First-principles data

Task: estimate the MACE-MPA-0 (machine-learned potential) result for rhombohedral TaNbMn₂Ru₄ (R3̄m) (-3% biaxial strain in the (0001) plane, other dimensions held).
Answer: energy relative to the unstrained cell 51.05 meV/atom and mean in-plane stress, positive in tension -19.54 GPa

Q: What does PBE0 give for rhombohedral Pb₄S₃Se (R3̄m) (-3% biaxial strain in the (0001) plane, other dimensions held)?
A: The theoretical smallest direct gap is 0.917 eV.